Calculations on an O atom (bonded to 3 In and 1 Zn; 3.58 Å from the defect) at interstitial H (charge -1; as H on metal; nearest metals In at 1.8 Å, In at 2.9 Å, Zn at 3.3 Å, In at 3.4 Å and Zn at 3.5 Å) in InGaZnO₄ in a low-density amorphous state at 5.24 g/cm³ with LAK on r2SCAN geometries (remark: such values missed their lab check; a learned potential made the glass; usually not the lowest form at this charge) yield a nuclear quadrupole coupling constant C_Q of ¹⁷O of 2.61 MHz.